Mg on In's site next to Zr on In's site in bixbyite In2O3 (Ia-3) (charge +1, spin 1/2, on the In site with 6 O at a mean 2.18 Å and the In site with 6 O at a mean 2.19 Å, about C1 symmetry, nucleus: In with 6 O at 2.13 to 2.19 Å, 2.19 Å from the atom with the most spin) was studied in PBEsol on HSE06 geometries, where its quadrupole coupling eQVzz/h of ¹¹⁵In equals -84.2 MHz and its net spin on the atom (in its Voronoi cell) equals -0.006 electrons.